Relaxed structures from a DFT study of these cases:
- a C vacancy with added H near the interface of SiO2 on the polar faces of 4H-SiC
- a C vacancy near the interface of SiO2 on the polar faces of 4H-SiC

They can include metastable forms and reference structures, such as a clean host or a free molecule. Learned potentials proposed many of the starting structures, and made any amorphous part.

A periodic cell (C90H9O63Si120, net moment 1 μB), relaxed in HSE06:
282
Lattice="11.0972 0 0 -0.4268 11.089 0 -0.8096 0.6209 25.9901" pbc="T T T"
C 4.061 4.631 0.502
C 4.934 1.631 0.645
C 3.169 7.62 0.625
C 7.966 1.041 0.729
C 0.97 5.295 0.724
C 6.159 6.859 0.697
C 8.276 9.024 0.701
C 10.852 0.106 0.767
C 1.887 2.376 0.759
C 10.015 3.046 0.793
C 7.035 3.886 0.774
C 9.185 6.063 0.805
C 0.181 8.283 0.804
C 5.307 9.812 0.777
C 2.318 10.555 0.758
Si 3.627 2.894 1.229
Si 2.752 5.848 1.169
Si 6.599 2.171 1.344
Si 5.739 5.126 1.288
Si 7.855 7.316 1.349
Si 4.879 8.08 1.326
Si 1.893 8.812 1.339
Si 7.037 10.32 1.268
Si 1.459 0.656 1.379
Si 0.607 3.573 1.386
Si 8.739 4.316 1.389
Si -0.225 6.579 1.439
Si 9.982 9.493 1.379
Si 4.035 11.038 1.355
Si 9.636 1.358 1.497
C 2.752 5.84 3.117
C 6.599 2.147 3.226
C 3.621 2.895 3.152
C 5.732 5.109 3.186
C 7.878 7.315 3.231
C 4.882 8.064 3.206
C 1.902 8.798 3.223
C 7.038 10.306 3.184
C 4.036 11.028 3.23
C 1.468 0.662 3.256
C 9.607 1.38 3.329
C 0.619 3.602 3.261
C 8.739 4.355 3.258
C -0.22 6.566 3.291
C 10.001 9.516 3.26
Si 6.175 0.422 3.842
Si 3.184 1.173 3.839
Si 5.313 3.386 3.823
Si 2.34 4.124 3.808
Si 7.441 5.591 3.85
Si 4.451 6.335 3.815
Si 1.499 7.066 3.847
Si 6.594 8.567 3.83
Si 3.606 9.292 3.843
Si 0.213 1.889 3.92
Si 8.308 2.63 3.874
Si 10.448 4.838 3.892
Si 9.583 7.799 3.889
Si 0.62 10.02 3.877
Si 8.727 10.745 3.897
C 6.173 0.411 5.728
C 3.184 1.167 5.736
C 8.315 2.633 5.746
C 5.318 3.381 5.716
C 2.34 4.127 5.712
C 7.447 5.593 5.742
C 4.457 6.336 5.719
C 1.496 7.066 5.742
C 6.592 8.562 5.731
C 3.604 9.278 5.725
C 0.203 1.891 5.796
C 10.449 4.843 5.771
C 9.588 7.803 5.77
C 0.624 10.024 5.771
C 8.725 10.751 5.778
Si 6.606 2.142 6.322
Si 3.609 2.899 6.339
Si 4.031 10.995 6.327
Si 1.486 0.664 6.4
Si 9.579 1.392 6.386
Si 0.647 3.622 6.382
Si 8.734 4.357 6.37
Si 5.734 5.107 6.351
Si 2.767 5.838 6.377
Si -0.212 6.573 6.37
Si 7.867 7.326 6.361
Si 4.886 8.059 6.361
Si 1.909 8.789 6.381
Si 10.013 9.529 6.399
Si 7.014 10.277 6.39
C 6.608 2.141 8.184
C 3.615 2.896 8.223
C 8.738 4.354 8.25
C 5.733 5.111 8.236
C -0.206 6.577 8.246
C 7.865 7.336 8.237
C 4.022 10.974 8.194
C 1.485 0.669 8.293
C 9.569 1.391 8.264
C 0.662 3.617 8.265
C 2.768 5.831 8.276
C 4.887 8.06 8.26
C 1.909 8.789 8.273
C 10.013 9.538 8.283
C 7.007 10.287 8.285
Si 4.894 1.621 8.684
Si 6.993 3.857 8.829
Si 9.167 6.115 8.825
Si 7.848 0.933 8.917
Si 1.95 2.393 8.929
Si 10.052 3.102 8.853
Si 4.048 4.597 8.915
Si 1.063 5.34 8.911
Si 6.167 6.833 8.887
Si 3.191 7.558 8.914
Si 0.199 8.299 8.9
Si 8.294 9.055 8.903
Si 5.298 9.786 8.908
Si 2.337 10.515 8.901
Si -0.665 11.272 8.912
H 4.9 1.475 10.147
C 10.086 3.091 10.715
C 6.988 3.867 10.684
C 9.166 6.126 10.673
C 7.758 0.978 10.84
C 2.042 2.391 10.845
C 4.064 4.611 10.825
C 1.065 5.336 10.819
C 6.17 6.85 10.785
C 3.192 7.56 10.821
C 0.188 8.294 10.789
C 8.285 9.073 10.797
C 5.287 9.799 10.823
C 2.314 10.509 10.797
C -0.686 11.296 10.805
Si 8.75 4.354 11.096
Si 1.487 0.683 11.413
Si 5.784 5.116 11.394
Si -0.252 6.557 11.395
Si 7.886 7.315 11.385
Si 1.893 8.785 11.422
Si 10.011 9.553 11.395
Si 6.99 10.307 11.443
Si 9.543 1.449 11.464
Si 0.667 3.607 11.463
Si 2.775 5.831 11.458
Si 4.891 8.066 11.469
Si 6.481 2.279 11.576
Si 3.787 2.903 11.635
Si 3.971 10.927 11.586
C 8.744 4.331 12.82
C 1.488 0.678 13.273
C 5.827 5.081 13.285
C -0.28 6.53 13.293
C 7.907 7.273 13.278
C 1.877 8.79 13.298
C 10.017 9.561 13.263
C 7.013 10.285 13.332
C 9.581 1.454 13.433
C 0.58 3.62 13.411
C 2.79 5.852 13.364
C 4.918 8.053 13.409
C 6.636 2.188 13.483
C 4.011 10.948 13.485
C 3.596 2.936 13.568
Si 10.208 4.792 13.838
Si 7.653 5.441 13.795
Si 9.601 7.815 13.843
Si 8.373 2.887 13.907
Si 4.558 6.297 13.932
Si 1.424 7.066 13.896
Si 0.619 10.044 13.887
Si 8.727 10.774 13.931
Si 6.171 0.422 14.007
Si 3.163 1.146 14.005
Si 0.228 1.869 13.991
Si 5.366 3.429 14.04
Si 6.664 8.525 13.957
Si 2.247 4.2 14.074
Si 3.548 9.192 14.07
C 8.752 4.426 15.139
H 1.267 7.132 15.344
O 9.54 7.942 15.474
O 0.659 10.208 15.532
O 6.062 0.406 15.62
O 2.936 1.018 15.63
O 4.775 6.179 15.566
O 6.99 8.554 15.587
O 8.731 10.505 15.56
O 0.413 1.651 15.653
O 5.557 3.676 15.658
O 1.952 4.509 15.68
O 3.301 8.895 15.677
Si 8.484 8.995 16.125
Si 1.506 0.536 16.232
H 8.745 4.478 16.223
Si 5.171 4.957 16.563
H 10.389 1.791 17.089
Si 2.369 5.137 17.119
O 2.402 6.75 17.136
Si 3.054 8.235 17.146
Si 6.213 0.739 17.176
O 7.447 1.762 17.337
O 3.854 4.585 17.419
O 6.232 5.339 17.71
O 8.73 8.935 17.694
O 4.883 1.467 17.758
O 4.514 8.178 17.824
O 1.19 11.491 17.833
O 6.049 10.403 17.909
O 10.017 1.578 17.953
O 2.07 9.105 18.089
O 1.481 4.572 18.345
Si 8.598 2.165 18.393
O 8.68 3.787 18.518
O 8.925 6.48 18.726
Si 5.552 9.063 18.672
Si 8.369 7.988 18.947
Si 1.46 10.328 18.954
O 6.761 8.073 19.073
Si 4.545 2.22 19.154
O 2.983 2.601 19.287
Si 5.857 5.052 19.299
O 5.468 3.493 19.426
Si 8.676 5.074 19.502
Si 1.874 3.698 19.665
O 0.053 10.023 19.67
O 8.175 1.461 19.787
H 4.807 5.931 19.805
O 4.827 9.545 20.016
O 0.525 2.991 20.211
O 7.21 5.228 20.17
O 2.491 10.679 20.175
O 4.956 1.162 20.294
O 9.033 8.6 20.27
O 9.784 4.846 20.646
Si 4.04 10.771 20.685
Si 10.078 9.69 20.827
O 2.429 4.65 20.883
Si 8.668 1.166 21.288
Si -0.52 3.595 21.302
O 9.239 10.979 21.326
O 9.53 2.464 21.747
O 1.052 6.697 21.759
O -0.248 9.011 22.078
O 7.342 0.937 22.208
Si 1.65 5.246 22.178
O 4.505 10.69 22.234
O 0.408 4.221 22.496
Si 0.193 7.631 22.762
Si 5.621 11.531 23.069
O 9.972 6.785 23.216
O 2.531 5.504 23.509
O 5.231 1.577 23.846
O 1.145 7.916 24.045
O 8.833 4.457 24.12
O 4.106 3.699 24.227
O 9.766 2.03 24.333
O 5.076 5.99 24.313
O 3.934 8.18 24.275
O 6.676 8.246 24.287
O 2.381 10.111 24.339
O 8.71 10.376 24.346
O 6.165 10.651 24.297
O 0 11.243 24.34
O 2.628 1.576 24.37
Si 9.591 5.872 24.485
Si 3.678 5.175 24.608
Si 4.077 2.204 24.754
Si 5.319 7.512 24.822
Si 2.44 8.558 24.768
Si 7.315 9.671 24.838
Si 1.499 11.317 24.907
Si 9.634 11.624 24.897
Si 8.802 3.117 25.06
O 7.454 2.136 25.345
O -0.099 5.664 25.304
O 8.554 6.76 25.364
H 0.992 3.005 25.656
H 6.258 4.498 25.67
H -0.653 8.857 25.7
H 4.469 10.443 25.675

A periodic cell (C90H9O63Si120, charge -1), relaxed in HSE06:
282
Lattice="11.0972 0 0 -0.4268 11.089 0 -0.8096 0.6209 25.9901" pbc="T T T"
C 4.056 4.63 0.5
C 4.929 1.629 0.637
C 3.164 7.622 0.619
C 7.958 1.039 0.724
C 1.88 2.375 0.747
C 0.963 5.294 0.714
C 6.151 6.859 0.694
C 8.267 9.025 0.696
C 2.312 10.555 0.749
C 10.844 0.106 0.76
C 10.006 3.045 0.782
C 7.027 3.885 0.768
C 9.177 6.062 0.799
C 0.176 8.284 0.797
C 5.301 9.811 0.772
Si 3.621 2.892 1.225
Si 2.746 5.849 1.163
Si 6.593 2.17 1.343
Si 5.733 5.126 1.289
Si 7.848 7.317 1.347
Si 4.872 8.082 1.328
Si 1.889 8.814 1.337
Si 7.029 10.32 1.271
Si 1.452 0.656 1.373
Si 0.599 3.572 1.375
Si 8.73 4.314 1.386
Si -0.232 6.579 1.431
Si 9.975 9.494 1.376
Si 4.03 11.037 1.352
Si 9.626 1.358 1.495
C 3.614 2.894 3.14
C 2.746 5.843 3.101
C 1.46 0.66 3.244
C 6.591 2.145 3.22
C 0.608 3.6 3.242
C 5.725 5.11 3.179
C 7.871 7.316 3.224
C 4.874 8.068 3.205
C 1.899 8.8 3.218
C 7.029 10.307 3.184
C 4.031 11.029 3.224
C 9.596 1.38 3.323
C 8.73 4.352 3.25
C -0.227 6.566 3.278
C 9.993 9.515 3.251
Si 3.177 1.17 3.834
Si 5.308 3.385 3.82
Si 2.328 4.128 3.79
Si 7.435 5.59 3.847
Si 4.444 6.337 3.813
Si 1.492 7.067 3.84
Si 6.587 8.567 3.833
Si 6.165 0.424 3.852
Si 0.205 1.888 3.912
Si 8.295 2.628 3.88
Si 10.44 4.838 3.881
Si 9.577 7.798 3.885
Si 3.601 9.299 3.854
Si 0.613 10.018 3.872
Si 8.72 10.744 3.898
C 6.163 0.414 5.737
C 3.174 1.165 5.719
C 5.311 3.382 5.703
C 2.324 4.136 5.674
C 7.444 5.592 5.73
C 4.452 6.34 5.71
C 1.491 7.067 5.727
C 6.587 8.562 5.729
C 3.602 9.294 5.738
C 0.195 1.888 5.779
C 8.297 2.628 5.75
C 10.44 4.843 5.751
C 9.583 7.8 5.762
C 0.616 10.018 5.758
C 8.718 10.748 5.773
Si 3.59 2.906 6.304
Si 5.731 5.106 6.344
Si 1.478 0.657 6.387
Si 9.572 1.39 6.384
Si 6.582 2.142 6.353
Si 0.639 3.623 6.362
Si 8.73 4.356 6.365
Si 2.76 5.836 6.364
Si -0.215 6.568 6.363
Si 7.863 7.322 6.36
Si 4.88 8.063 6.369
Si 1.905 8.787 6.381
Si 10.007 9.524 6.397
Si 7.006 10.277 6.397
Si 4.024 11.02 6.366
C 3.569 2.922 8.138
C 6.577 2.142 8.221
C 0.649 3.615 8.232
C 8.743 4.351 8.235
C 5.739 5.11 8.214
C -0.203 6.566 8.233
C 7.864 7.329 8.232
C 4.015 11.016 8.247
C 1.475 0.649 8.263
C 9.565 1.385 8.254
C 2.765 5.831 8.252
C 4.884 8.067 8.262
C 1.907 8.778 8.266
C 10.008 9.525 8.276
C 7.001 10.286 8.286
Si 4.827 1.699 8.799
Si 10.056 3.096 8.845
Si 7.005 3.863 8.83
Si 9.172 6.107 8.82
Si 7.845 0.934 8.921
Si 1.927 2.38 8.889
Si 4.048 4.589 8.884
Si 1.07 5.324 8.898
Si 6.162 6.828 8.886
Si 3.19 7.542 8.914
Si 0.199 8.284 8.896
Si 8.287 9.048 8.901
Si 5.286 9.803 8.925
Si 2.323 10.503 8.909
Si -0.667 11.261 8.904
C 10.121 3.075 10.706
C 7.069 3.901 10.672
C 9.192 6.122 10.666
C 7.818 0.963 10.834
C 2.041 2.318 10.769
C 4.122 4.486 10.762
C 1.092 5.298 10.804
C 6.172 6.84 10.782
C 3.204 7.496 10.821
C 0.186 8.257 10.781
C 8.277 9.056 10.791
C 5.263 9.834 10.831
C 2.27 10.428 10.792
C -0.683 11.26 10.794
Si 4.221 2.276 10.949
Si 8.8 4.354 11.089
Si 1.488 0.649 11.387
Si 9.575 1.427 11.445
Si 0.735 3.553 11.435
Si 5.786 5.075 11.368
Si 2.83 5.711 11.436
Si -0.226 6.525 11.386
Si 7.892 7.296 11.375
Si 1.891 8.729 11.411
Si 10.01 9.525 11.381
Si 6.986 10.306 11.434
Si 6.567 2.292 11.516
Si 4.891 8.068 11.455
Si 3.891 11.023 11.537
H 3.497 3.101 12.765
C 8.778 4.316 12.813
C 10.024 9.537 13.249
C 1.506 0.656 13.267
C 5.838 5.058 13.275
C -0.257 6.507 13.287
C 7.919 7.255 13.27
C 1.89 8.763 13.29
C 7.022 10.272 13.325
C 9.603 1.434 13.421
C 0.612 3.593 13.408
C 2.809 5.8 13.363
C 4.927 8.036 13.4
C 6.662 2.184 13.465
C 4.016 10.942 13.466
Si 10.237 4.768 13.83
Si 7.673 5.419 13.779
Si 9.616 7.791 13.83
C 3.601 2.926 13.851
Si 8.397 2.869 13.893
Si 4.571 6.274 13.915
Si 1.451 7.037 13.879
Si 6.672 8.51 13.942
Si 0.625 10.017 13.87
Si 8.738 10.759 13.913
Si 6.176 0.419 13.978
Si 0.247 1.846 13.978
Si 3.564 9.187 14.044
Si 3.172 1.101 14.052
Si 5.413 3.423 14.082
Si 2.228 4.198 14.166
C 8.779 4.408 15.129
H 1.307 7.108 15.329
O 9.549 7.922 15.465
O 0.622 10.163 15.525
O 8.741 10.491 15.548
O 6.061 0.42 15.602
O 0.426 1.625 15.649
O 4.777 6.171 15.557
O 6.998 8.54 15.578
O 2.939 0.894 15.671
O 5.682 3.703 15.694
O 1.834 4.564 15.735
O 3.313 8.899 15.662
Si 8.494 8.98 16.104
Si 1.48 0.481 16.232
H 8.766 4.462 16.213
Si 5.185 4.965 16.562
H 10.399 1.803 17.074
Si 2.362 5.159 17.143
Si 3.074 8.251 17.129
Si 6.216 0.752 17.152
O 2.428 6.766 17.167
O 7.456 1.765 17.326
O 3.842 4.552 17.367
O 4.893 1.489 17.747
O 6.197 5.388 17.744
O 8.737 8.927 17.68
O 4.534 8.193 17.807
O 1.139 11.472 17.84
O 10.029 1.617 17.947
O 6.053 10.424 17.902
O 2.097 9.12 18.086
Si 8.599 2.173 18.382
O 1.504 4.614 18.4
O 8.652 3.794 18.531
O 8.915 6.48 18.731
Si 5.56 9.082 18.658
Si 8.369 7.993 18.936
Si 1.459 10.323 18.953
Si 4.548 2.231 19.144
O 6.764 8.093 19.076
O 2.982 2.601 19.289
Si 5.84 5.073 19.323
O 5.456 3.511 19.433
Si 8.66 5.08 19.511
Si 1.884 3.701 19.688
O 0.063 9.992 19.682
O 8.184 1.455 19.774
H 4.786 5.936 19.85
O 4.824 9.557 20.002
O 0.529 2.996 20.223
O 7.199 5.242 20.19
O 2.487 10.693 20.174
O 4.96 1.171 20.283
O 9.03 8.598 20.266
O 9.774 4.846 20.65
Si 4.038 10.781 20.673
Si 10.076 9.681 20.829
O 2.443 4.629 20.924
Si 8.669 1.163 21.277
Si -0.526 3.597 21.305
O 9.243 10.977 21.321
O 9.526 2.461 21.741
O 1.046 6.688 21.764
O -0.26 9.004 22.087
O 7.341 0.935 22.195
Si 1.643 5.24 22.197
O 4.502 10.696 22.223
O 0.394 4.221 22.505
Si 0.185 7.623 22.766
Si 5.618 11.534 23.06
O 9.96 6.779 23.21
O 2.515 5.506 23.53
O 5.228 1.583 23.831
O 1.137 7.911 24.046
O 8.821 4.451 24.108
O 4.098 3.699 24.219
O 9.754 2.027 24.324
O 5.068 5.992 24.308
O 3.926 8.181 24.267
O 6.665 8.249 24.282
O 2.368 10.109 24.327
O 8.703 10.375 24.34
O 6.16 10.653 24.286
O -0.007 11.248 24.333
O 2.627 1.572 24.358
Si 9.578 5.866 24.479
Si 3.674 5.173 24.616
Si 4.073 2.204 24.748
Si 5.31 7.514 24.821
Si 2.433 8.558 24.766
Si 7.306 9.674 24.836
Si 1.493 11.317 24.902
Si 9.626 11.624 24.893
Si 8.79 3.113 25.055
O 7.444 2.132 25.337
O -0.11 5.664 25.293
O 8.537 6.752 25.355
H 0.988 3.003 25.643
H 6.25 4.495 25.664
H -0.657 8.862 25.693
H 4.466 10.441 25.67

A periodic cell (C90H9O63Si120, charge -2, net moment 1 μB), relaxed in HSE06:
282
Lattice="11.0972 0 0 -0.4268 11.089 0 -0.8096 0.6209 25.9901" pbc="T T T"
C 4.054 4.632 0.502
C 4.928 1.631 0.638
C 3.161 7.623 0.62
C 7.957 1.042 0.725
C 1.879 2.377 0.748
C 0.961 5.296 0.715
C 6.148 6.861 0.694
C 8.265 9.028 0.696
C 10.842 0.108 0.761
C 10.005 3.048 0.782
C 7.025 3.887 0.768
C 9.175 6.064 0.798
C 0.174 8.286 0.796
C 5.299 9.813 0.772
C 2.311 10.557 0.751
Si 3.619 2.893 1.232
Si 2.743 5.851 1.169
Si 6.592 2.172 1.348
Si 5.731 5.127 1.294
Si 4.87 8.084 1.333
Si 1.886 8.816 1.342
Si 7.026 10.322 1.276
Si 1.451 0.658 1.379
Si 0.598 3.574 1.381
Si 8.728 4.316 1.389
Si -0.234 6.581 1.433
Si 7.846 7.318 1.35
Si 9.974 9.495 1.38
Si 4.029 11.039 1.358
Si 9.624 1.361 1.498
C 3.613 2.895 3.142
C 2.744 5.844 3.102
C 1.459 0.662 3.245
C 6.589 2.146 3.221
C 0.607 3.603 3.243
C 8.728 4.353 3.249
C 5.722 5.111 3.179
C 7.869 7.317 3.223
C 4.872 8.069 3.205
C 1.898 8.802 3.217
C 7.028 10.308 3.184
C 4.029 11.03 3.225
C 9.595 1.382 3.323
C -0.23 6.568 3.276
C 9.991 9.517 3.251
Si 3.177 1.172 3.844
Si 5.305 3.385 3.83
Si 2.328 4.128 3.799
Si 4.442 6.338 3.819
Si 1.489 7.069 3.845
Si 6.585 8.568 3.839
Si 6.164 0.425 3.859
Si 0.204 1.891 3.917
Si 8.294 2.629 3.886
Si 10.437 4.84 3.886
Si 7.433 5.592 3.851
Si 9.574 7.8 3.889
Si 3.599 9.301 3.861
Si 0.611 10.02 3.877
Si 8.719 10.746 3.902
C 6.163 0.414 5.738
C 3.175 1.167 5.723
C 5.309 3.38 5.707
C 2.324 4.136 5.678
C 10.436 4.846 5.75
C 7.441 5.593 5.728
C 4.449 6.339 5.71
C 1.487 7.071 5.725
C 6.584 8.562 5.729
C 3.601 9.295 5.739
C 0.195 1.891 5.779
C 8.295 2.629 5.752
C 9.579 7.803 5.76
C 0.615 10.021 5.757
C 8.717 10.75 5.773
Si 3.59 2.906 6.33
Si 1.48 0.66 6.396
Si 9.574 1.393 6.391
Si 6.58 2.14 6.365
Si 0.636 3.627 6.369
Si 8.725 4.357 6.371
Si 5.728 5.105 6.353
Si 2.754 5.839 6.37
Si -0.219 6.571 6.368
Si 7.859 7.322 6.366
Si 4.877 8.061 6.375
Si 1.902 8.79 6.388
Si 10.007 9.526 6.402
Si 7.006 10.277 6.403
Si 4.025 11.02 6.378
C 6.579 2.134 8.225
C 3.57 2.922 8.159
C 0.642 3.624 8.228
C 8.736 4.352 8.235
C 5.735 5.107 8.213
C 2.754 5.838 8.246
C -0.21 6.573 8.233
C 7.86 7.329 8.231
C 1.479 0.653 8.262
C 9.571 1.387 8.253
C 4.882 8.061 8.261
C 1.906 8.784 8.266
C 10.008 9.529 8.275
C 7.004 10.283 8.285
C 4.021 11.013 8.25
Si 4.828 1.696 8.833
Si 6.994 3.857 8.839
Si 9.166 6.107 8.824
Si 7.856 0.93 8.927
Si 1.914 2.39 8.912
Si 10.051 3.102 8.851
Si 4.036 4.603 8.908
Si 1.064 5.329 8.9
Si 6.159 6.819 8.894
Si 3.185 7.545 8.921
Si 0.198 8.289 8.899
Si 8.289 9.046 8.905
Si 5.29 9.793 8.93
Si 2.328 10.512 8.919
Si -0.659 11.264 8.912
C 10.085 3.089 10.705
C 7.041 3.873 10.678
C 4.1 4.613 10.744
C 9.184 6.118 10.667
C 7.871 0.937 10.829
C 1.922 2.337 10.754
C 1.076 5.313 10.802
C 6.185 6.827 10.785
C 3.19 7.53 10.822
C 0.188 8.265 10.782
C 8.288 9.046 10.791
C 5.289 9.783 10.826
C 2.293 10.455 10.796
C -0.668 11.25 10.797
Si 4.314 2.173 11.016
Si 8.766 4.349 11.09
Si 1.497 0.672 11.382
Si 9.594 1.422 11.436
Si 0.703 3.564 11.424
Si 5.764 5.065 11.363
Si 2.817 5.745 11.427
Si -0.233 6.531 11.382
Si 7.89 7.293 11.374
Si 4.897 8.048 11.448
Si 1.894 8.76 11.409
Si 10.013 9.528 11.38
Si 6.999 10.293 11.427
Si 6.585 2.217 11.507
Si 3.962 11.003 11.53
H 3.491 3.095 12.767
C 8.764 4.323 12.815
C 1.504 0.665 13.268
C 5.828 5.059 13.275
C -0.264 6.515 13.287
C 7.915 7.257 13.272
C 1.885 8.775 13.29
C 10.022 9.54 13.251
C 7.024 10.27 13.321
C 9.604 1.438 13.419
C 0.596 3.605 13.407
C 2.796 5.818 13.363
C 4.923 8.033 13.399
C 6.663 2.178 13.47
C 4.021 10.94 13.471
Si 10.226 4.774 13.827
Si 7.659 5.42 13.779
Si 9.611 7.795 13.827
C 3.581 2.944 13.864
Si 8.389 2.871 13.889
Si 4.559 6.274 13.909
Si 1.444 7.05 13.877
Si 6.667 8.511 13.937
Si 0.624 10.028 13.866
Si 8.737 10.764 13.907
Si 6.176 0.419 13.968
Si 3.175 1.112 14.035
Si 0.246 1.856 13.973
Si 3.563 9.194 14.036
Si 5.401 3.419 14.064
Si 2.216 4.209 14.156
C 8.773 4.415 15.129
H 1.293 7.13 15.327
O 9.545 7.926 15.466
O 0.617 10.169 15.526
O 8.737 10.498 15.547
O 6.072 0.407 15.603
O 4.762 6.17 15.558
O 6.993 8.544 15.579
O 2.945 0.893 15.663
O 0.426 1.635 15.651
O 5.677 3.696 15.686
O 1.813 4.584 15.732
O 3.314 8.9 15.662
Si 8.489 8.985 16.095
Si 1.486 0.489 16.218
H 8.764 4.471 16.214
Si 5.176 4.955 16.546
Si 6.213 0.754 17.144
H 10.399 1.792 17.059
Si 2.357 5.162 17.133
Si 3.072 8.253 17.122
O 2.428 6.77 17.18
O 7.448 1.772 17.334
O 3.835 4.547 17.364
O 4.888 1.489 17.744
O 6.188 5.382 17.735
O 8.731 8.933 17.677
O 4.53 8.199 17.812
O 1.143 11.479 17.834
O 10.03 1.623 17.938
O 6.05 10.434 17.916
O 2.097 9.121 18.089
Si 8.6 2.175 18.375
O 1.503 4.62 18.401
O 8.653 3.796 18.538
O 8.911 6.485 18.735
Si 5.557 9.087 18.659
Si 8.365 8 18.93
Si 1.461 10.33 18.942
Si 4.543 2.233 19.138
O 6.761 8.099 19.082
O 2.977 2.599 19.296
Si 5.83 5.074 19.309
O 5.447 3.514 19.437
Si 8.651 5.084 19.51
Si 1.882 3.706 19.684
O 0.066 10.005 19.682
O 8.193 1.458 19.773
H 4.779 5.939 19.84
O 4.825 9.557 20.01
O 0.523 3.006 20.222
O 7.187 5.246 20.183
O 2.487 10.698 20.17
O 4.96 1.174 20.279
O 9.032 8.604 20.261
O 9.761 4.852 20.658
Si 4.037 10.786 20.669
Si 10.078 9.686 20.824
O 2.44 4.629 20.926
Si 8.67 1.165 21.275
Si -0.532 3.604 21.304
O 9.243 10.979 21.325
O 9.526 2.464 21.744
O 1.046 6.689 21.765
O -0.261 9.005 22.083
O 7.34 0.94 22.193
Si 1.642 5.241 22.198
O 4.497 10.705 22.222
O 0.389 4.226 22.506
Si 0.183 7.626 22.765
Si 5.616 11.54 23.058
O 9.959 6.781 23.21
O 2.512 5.506 23.532
O 5.228 1.588 23.833
O 1.136 7.915 24.044
O 8.822 4.452 24.108
O 4.095 3.701 24.22
O 9.753 2.029 24.325
O 5.063 5.995 24.307
O 3.923 8.183 24.268
O 6.66 8.253 24.282
O 2.365 10.11 24.328
O 8.701 10.378 24.34
O 6.159 10.656 24.281
O -0.008 11.251 24.334
O 2.628 1.572 24.358
Si 9.577 5.867 24.481
Si 3.67 5.175 24.62
Si 4.073 2.207 24.752
Si 5.306 7.516 24.825
Si 2.43 8.56 24.77
Si 7.303 9.677 24.839
Si 1.492 11.319 24.906
Si 9.625 11.626 24.898
Si 8.79 3.115 25.058
O 7.443 2.134 25.337
O -0.111 5.669 25.292
O 8.533 6.752 25.353
H 0.987 3.005 25.645
H 6.247 4.496 25.665
H -0.658 8.865 25.692
H 4.464 10.443 25.67
